[r²SCAN+rVV10] α-AlF3(01-12) at the hexacoordinated surface site, ligand transfer F* + B(CH3)3 → CH3* + BF(CH3)2, which hands CH3 to a top Al atom (originally bonded to 6 F), A = 1.92 nm² per surface cell: length of the new C-Al bond in the product = 1.95 Å